According to PBEsol, MgCd2STe2 (P3m1) has an elastic constant C13 of 29.33 GPa, an elastic constant C33 of 72.07 GPa, an elastic constant C44 of 12.12 GPa, a Poisson's ratio (Hill average) of 0.349, a longitudinal speed of sound in a polycrystal of 3.580 km/s and a transverse speed of sound in a polycrystal of 1.723 km/s.

According to PBEsol, ordered Cd0.875Hg0.125S (P3m1) has an elastic constant C13 of 44.89 GPa, an elastic constant C33 of 94.47 GPa, an elastic constant C44 of 14.80 GPa, a Poisson's ratio (Hill average) of 0.372, a longitudinal speed of sound in a polycrystal of 4.014 km/s and a transverse speed of sound in a polycrystal of 1.813 km/s.

According to HSE06, the Sr-Mg-Ag compound SrMgAg2 (R-3m) has an elastic constant C13 of 17.79 GPa, an elastic constant C33 of 39.57 GPa, an elastic constant C44 of 14.36 GPa, a Poisson's ratio (Hill average) of 0.281, a longitudinal speed of sound in a polycrystal of 3.307 km/s and a transverse speed of sound in a polycrystal of 1.824 km/s.

At the HSE06 level, SnPAsO6 (P312) shows an elastic constant C13 of 66.35 GPa, an elastic constant C33 of 186.7 GPa, an elastic constant C44 of 38.93 GPa, a Poisson's ratio (Hill average) of 0.300, a longitudinal speed of sound in a polycrystal of 6.778 km/s and a transverse speed of sound in a polycrystal of 3.625 km/s.

At the HSE06 level, the Cu-Ag compound Cu3Ag (P-6m2) shows an elastic constant C13 of 68.99 GPa, an elastic constant C33 of 184.2 GPa, an elastic constant C44 of 28.06 GPa, a Poisson's ratio (Hill average) of 0.352, a longitudinal speed of sound in a polycrystal of 4.185 km/s and a transverse speed of sound in a polycrystal of 1.998 km/s.

According to PBEsol, the Au-Pd-In compound Au2PdIn (I4/mmm) has an elastic constant C13 of 130.4 GPa, an elastic constant C33 of 166.2 GPa, an elastic constant C44 of 25.67 GPa, a Drude plasma energy (mean over directions) of 7.460 eV, a Drude plasma energy (in the basal plane) of 7.522 eV and a Drude plasma energy (along c) of 7.334 eV.

At the PBEsol level, Ca2SbI (R-3m) shows an elastic constant C13 of 17.25 GPa, an elastic constant C33 of 39.74 GPa, an elastic constant C44 of 16.38 GPa, a Poisson's ratio (Hill average) of 0.256, a longitudinal speed of sound in a polycrystal of 3.485 km/s and a transverse speed of sound in a polycrystal of 1.997 km/s.

At the PBEsol level, Sr3S2Te (P-3m1) shows an elastic constant C13 of 31.84 GPa, an elastic constant C33 of 75.14 GPa, an elastic constant C44 of 38.25 GPa, a Poisson's ratio (Hill average) of 0.237, a longitudinal speed of sound in a polycrystal of 4.478 km/s and a transverse speed of sound in a polycrystal of 2.630 km/s.

At the PBEsol level, the Ir-Rh-Pt compound IrRh2Pt (I4/mmm) shows an elastic constant C13 of 226.3 GPa, an elastic constant C33 of 497.6 GPa, an elastic constant C44 of 206.7 GPa, a Drude plasma energy (mean over directions) of 7.831 eV, a Drude plasma energy (in the basal plane) of 8.313 eV and a Drude plasma energy (along c) of 6.765 eV.

According to PBEsol, titanium gallium carbide (Ti2GaC) (R-3m) has an elastic constant C13 of 68.98 GPa, an elastic constant C33 of 273.1 GPa, an elastic constant C44 of 87.12 GPa, a Drude plasma energy (mean over directions) of 3.900 eV, a Drude plasma energy (in the basal plane) of 4.428 eV and a Drude plasma energy (along c) of 2.534 eV.

According to PBEsol, SnSi6C7 (R3m) has an elastic constant C13 of 62.02 GPa, an elastic constant C33 of 504.0 GPa, an elastic constant C44 of 132.2 GPa, a Poisson's ratio (Hill average) of 0.190, a Vickers hardness (empirical estimate) of 24.13 GPa and a longitudinal speed of sound in a polycrystal of 10.25 km/s.

At the HSE06 level, zinc metasilicate (R3c) shows an elastic constant C13 of 125.5 GPa, an elastic constant C33 of 415.4 GPa, an elastic constant C44 of 135.3 GPa, a Poisson's ratio (Hill average) of 0.253, a longitudinal speed of sound in a polycrystal of 9.155 km/s and a transverse speed of sound in a polycrystal of 5.265 km/s.

According to r2SCAN, TaMo3 (P4/mmm) has an elastic constant C13 of 158.1 GPa, an elastic constant C33 of 451.4 GPa, an elastic constant C44 of 94.74 GPa, a Poisson's ratio (Hill average) of 0.309, a longitudinal speed of sound in a polycrystal of 5.822 km/s and a transverse speed of sound in a polycrystal of 3.059 km/s.

According to r2SCAN, zirconium oxide (Zr2O) (P-3m1) has an elastic constant C13 of 113.7 GPa, an elastic constant C33 of 292.0 GPa, an elastic constant C44 of 99.03 GPa, a Poisson's ratio (Hill average) of 0.262, a longitudinal speed of sound in a polycrystal of 6.651 km/s and a transverse speed of sound in a polycrystal of 3.775 km/s.

At the optB88-vdW level, strontium lead chloride (SrPbCl4) (P4/mmm) shows an elastic constant C13 of 22.71 GPa, an elastic constant C33 of 69.83 GPa, an elastic constant C44 of 7.58 GPa, a Poisson's ratio (Hill average) of 0.355, a longitudinal speed of sound in a polycrystal of 3.627 km/s and a transverse speed of sound in a polycrystal of 1.722 km/s.

According to PBEsol, ordered Cd0.25Mg0.75Se0.25Te0.75 (P3m1) has an elastic constant C13 of 28.21 GPa, an elastic constant C33 of 59.55 GPa, an elastic constant C44 of 10.88 GPa, a Poisson's ratio (Hill average) of 0.358, a longitudinal speed of sound in a polycrystal of 3.620 km/s and a transverse speed of sound in a polycrystal of 1.702 km/s.

According to LDA, SiBiS3 (P-31m) has an elastic constant C13 of 12.69 GPa, an elastic constant C33 of 34.86 GPa, an elastic constant C44 of 8.53 GPa and a Poisson's ratio (Hill average) of 0.302.

According to r2SCAN, the W-Ti compound W3Ti (P4/mmm) has an elastic constant C13 of 210.2 GPa, an elastic constant C33 of 374.0 GPa, an elastic constant C44 of 60.14 GPa, a Poisson's ratio (Hill average) of 0.374, a longitudinal speed of sound in a polycrystal of 4.757 km/s and a transverse speed of sound in a polycrystal of 2.137 km/s.

At the PBEsol level, RbMgTeI (P3m1) shows an elastic constant C13 of 13.90 GPa, an elastic constant C33 of 40.42 GPa, an elastic constant C44 of 6.63 GPa, a Poisson's ratio (Hill average) of 0.328, a longitudinal speed of sound in a polycrystal of 2.884 km/s and a transverse speed of sound in a polycrystal of 1.459 km/s.

According to rVV10, MgZnAsI (R-3m) has an elastic constant C13 of 12.29 GPa, an elastic constant C33 of 45.40 GPa, an elastic constant C44 of 8.51 GPa and a Poisson's ratio (Hill average) of 0.298.

According to PBEsol, ordered Cd0.2Zn0.8Se0.2Te0.8 (R3m) has an elastic constant C13 of 30.72 GPa, an elastic constant C33 of 93.15 GPa, an elastic constant C44 of 18.56 GPa, a Poisson's ratio (Hill average) of 0.311, a longitudinal speed of sound in a polycrystal of 3.698 km/s and a transverse speed of sound in a polycrystal of 1.938 km/s.

According to PBEsol, the Y-Pt-Zn compound Y2PtZn (P4/mmm) has an elastic constant C13 of 62.93 GPa, an elastic constant C33 of 120.3 GPa, an elastic constant C44 of 41.91 GPa, a Poisson's ratio (Hill average) of 0.306, a longitudinal speed of sound in a polycrystal of 4.041 km/s and a transverse speed of sound in a polycrystal of 2.138 km/s.

At the PBEsol level, lead cadmium sulfide (PbCd5S6) (R3) shows an elastic constant C13 of 41.79 GPa, an elastic constant C33 of 55.38 GPa, an elastic constant C44 of 12.75 GPa, a Poisson's ratio (Hill average) of 0.395, a longitudinal speed of sound in a polycrystal of 3.602 km/s and a transverse speed of sound in a polycrystal of 1.503 km/s.

At the rVV10 level, TeAsI (P63mc) shows an elastic constant C13 of 15.33 GPa, an elastic constant C33 of 35.95 GPa, an elastic constant C44 of 12.10 GPa and a Poisson's ratio (Hill average) of 0.270.

According to PBEsol, Sr2MgZn (R3m) has an elastic constant C13 of 12.84 GPa, an elastic constant C33 of 17.23 GPa, an elastic constant C44 of 7.76 GPa, a Drude plasma energy (mean over directions) of 3.656 eV, a Drude plasma energy (in the basal plane) of 3.821 eV and a Drude plasma energy (along c) of 3.303 eV.

According to optPBE-vdW, the Ru-Pt-Al compound RuPtAl2 (P4/mmm) has an elastic constant C13 of 138.2 GPa, an elastic constant C33 of 298.4 GPa, an elastic constant C44 of 103.4 GPa, a Poisson's ratio (Hill average) of 0.277, a longitudinal speed of sound in a polycrystal of 5.682 km/s and a transverse speed of sound in a polycrystal of 3.157 km/s.

At the PBEsol+D3(BJ) level, Cs2AlH5 (P4/mmm) shows an elastic constant C13 of 12.81 GPa, an elastic constant C33 of 63.21 GPa, an elastic constant C44 of 25.92 GPa, a Poisson's ratio (Hill average) of 0.185, a longitudinal speed of sound in a polycrystal of 3.715 km/s and a transverse speed of sound in a polycrystal of 2.309 km/s.

At the HSE06 level, the Ba-Cu compound BaCu2 (P6/mmm) shows an elastic constant C13 of 23.67 GPa, an elastic constant C33 of 47.08 GPa, an elastic constant C44 of 20.54 GPa, a Poisson's ratio (Hill average) of 0.273, a longitudinal speed of sound in a polycrystal of 3.233 km/s and a transverse speed of sound in a polycrystal of 1.807 km/s.

At the PBEsol level, LiSbSe2 (R-3m) shows an elastic constant C13 of 25.25 GPa, an elastic constant C33 of 61.67 GPa, an elastic constant C44 of 24.50 GPa, a Poisson's ratio (Hill average) of 0.246, a longitudinal speed of sound in a polycrystal of 3.849 km/s and a transverse speed of sound in a polycrystal of 2.232 km/s.

At the PBEsol level, barium lead telluride (Ba4PbTe5) (I4/mmm) shows an elastic constant C13 of 8.79 GPa, an elastic constant C33 of 82.57 GPa, an elastic constant C44 of 9.98 GPa, a Poisson's ratio (Hill average) of 0.274, a longitudinal speed of sound in a polycrystal of 3.162 km/s and a transverse speed of sound in a polycrystal of 1.765 km/s.

At the PBEsol level, ordered CuIn0.5Al0.5Te2 (I-42m) shows an elastic constant C13 of 44.82 GPa, an elastic constant C33 of 75.24 GPa, an elastic constant C44 of 31.08 GPa, a Poisson's ratio (Hill average) of 0.315, a longitudinal speed of sound in a polycrystal of 3.851 km/s and a transverse speed of sound in a polycrystal of 2.001 km/s.

According to r2SCAN, ordered Sn0.25Ge0.5Si0.25Te2 (P-4) (remark: doubtful: it relaxed to a cell whose proportions differ from the given one's by over 8%) has an elastic constant C13 of 14.80 GPa, an elastic constant C33 of 24.89 GPa, an elastic constant C44 of 15.69 GPa, a Poisson's ratio (Hill average) of 0.245, a longitudinal speed of sound in a polycrystal of 2.291 km/s and a transverse speed of sound in a polycrystal of 1.331 km/s.